Simulation summary

| compound | symmetry | functional | remark | formation energy from the elements [eV atom⁻¹] |
|---|---|---|---|---|
| IrPd₂Al₄ | #65 | DFT-HSE06 | doubtful: it includes the strain energy of another functional's geometry | -1.0 |